DFT results

| formula | symmetry | method | remark | E$_{form}$ [eV atom⁻¹] |
|---|---|---|---|---|
| Pd5Al | C2/m | RPA@r²SCAN | - | -0.47 |
| tetragonal W$_4$PdSi$_5$ | P4/mmm | LDA | doubtful: it includes the strain energy of another functional's geometry | -0.05 |
| Fr2Ga2As2O | C2/m | HSE06 | - | -0.85 |
| orthorhombic ZrTa$_2$C$_2$ | Immm | PBEsol | - | -0.75 |
| orthorhombic In$_3$NPAs | Imm2 | r2SCAN | - | -0.14 |
| TaCoPtZn | I-4m2 | vdW-DF | - | -0.42 |
| trigonal Hg$_2$PtCu$_3$ | P$\bar{3}$m1 | PBEsol | - | 0.02 |
| cubic Rb$_3$SeO$_4$F | P$\bar{4}$3m | r2SCAN | - | -1.84 |
| tetragonal ZrZnAl$_2$ | P4/mmm | SCAN | doubtful: it includes the strain energy of another functional's geometry | -0.54 |
| tetragonal MgHgSi$_2$P$_4$ | I$\bar{4}$ | HSE06 | - | -0.32 |
| Nb3Cr | P4/mmm | SevenNet-l3i5 (machine-learned potential) | - | 0.07 |
| tetragonal Mo$_2$Ni$_4$Al$_3$Ga$_3$ | I4/mmm | MACE-MPA-0 (machine-learned potential) | - | -0.35 |
| cubic BaTiF$_6$ | Fm$\bar{3}$m | AM05 | doubtful: it includes the strain energy of another functional's geometry | -3.60 |
| tetragonal Ca$_4$MgAg | P4/mmm | r2SCAN | - | -0.12 |
| trigonal RuRh$_2$Ag | P3m1 | MS2 | doubtful: it includes the strain energy of another functional's geometry | 0.23 |
| cubic Sr$_3$CaSO$_3$ | Pm$\bar{3}$m | MACE-MPA-0 (machine-learned potential) | - | -2.45 |
| MgLi2SbS4 | I-42m | r2SCAN | - | -1.02 |
| SrMgTaPt2 | I-4m2 | r²SCAN+SOC | - | -0.63 |
| tetragonal CuAlCl$_4$ | I$\bar{4}$ | PET-OMAD-S+D3(BJ) (machine-learned potential) | doubtful: it relaxed to a cell whose proportions differ from the given one's by over 8% | -1.21 |
| tetragonal CuAl$_3$As$_2$Te$_2$ | P$\bar{4}$m2 | HSE06 | - | -0.55 |
| LuSc2Ga2N5 | R-3m | r2SCAN | - | -1.31 |
| cubic VRu$_3$ | Pm$\bar{3}$m | RPA@PBEsol | doubtful: it includes the strain energy of another functional's geometry | -0.08 |
| hexagonal TiIr$_3$ | P6$_3$/mmc | MACE-MPA-0 (machine-learned potential) | - | -0.67 |
| orthorhombic Hf$_4$LiCu | Cmmm | SCAN+rVV10 | doubtful: it includes the strain energy of another functional's geometry | -0.01 |